First-principles data

PBEsol gives the band of the symmetric N-H stretch of weakly hydrogen-bonded NH2 bonded to Si (the higher in wavenumber of 2 such; 4 modes per cell) on NH2-terminated α-cristobalite SiO2(101) (4.9 NH2/nm²) (1.6 nm² cell) (remark: not checked against measurements; one of several forms of this termination; rough, from few k-points) an in-plane IR intensity per cell (x + y) of 1400 km/mol.

r2SCAN+rVV10 gives the band of the bend of SiH bonded to two Cl and Si (the lower in wavenumber of 2 such; one mode per cell) at the reacting site after the step SiHCl3(g) → SiHCl2* + Cl* (at two bonded surface atoms (bare Si and bare Si)) on otherwise H-covered Si(110) (1.3 nm² cell) (remark: not checked against measurements; this method's intensities are noisy on Si and Ge, and weak ones by twofold or more; the product may have lower forms) an IR band intensity per simulation cell (electric field along the surface normal) of 60 km/mol.